| formula | symmetry | system | theory | remark | result |
|---|---|---|---|---|---|
| beta-Si3N4 | P63/m | Hf on Si's site next to a vacancy of N, on the N site with 3 Si neighbours at a mean 1.73 Å, net spin 1 μB at charge +2 and 0 μB at charge +1 | DD-r2SCAN | one charge is never the lowest (negative U); one vibration describes it poorly; from an extrapolated curve; such values missed their lab check | Huang–Rhys S of the final charge state +2 after a vertical transition at the geometry of charge state +1 51 |
| low quartz (SiO2) | - | Zr atom occupying a Si lattice site complexed with a vacant O site, overall spin moment 0 μB when the defect charge is +2, 1 μB when it is +1, metastable arrangement when it is +2 | hybrid DFT (HSE06) | one charge is never the lowest (negative U); one vibration describes it poorly; such values missed their lab check | Huang–Rhys S of the final charge state +2 after a vertical transition at the geometry of charge state +1 63; energy of the effective phonon mode at charge +2, 1D configuration coordinate for the +2/+1 transition 55 meV; Huang–Rhys S of the final charge state +1 after a vertical transition at the geometry of charge state +2 40; energy of the effective phonon mode at charge +1, 1D configuration coordinate for the +2/+1 transition 32 meV; emission FWHM at 0 K for electron capture in charge state +2 0.49 eV |